First-principles data

We ran PBE0-D3(BJ) on r²SCAN+rVV10 geometries on one NH3 molecule in vitreous GeO2 (remark: not checked against measurements; a learned potential made the glass; in some cells a lower path may be missing, or one of the path's saddles is unconfirmed, so the barrier may be too low) and found that its activation energy for permeation, from the gas phase to the top of the easiest path through the glass (median of 5 cells) is 0.26 eV and its overall diffusion barrier along the optimal minimum-energy path (MEP) through the glass, referenced to the lowest-energy site (5-cell median) is 1.38 eV.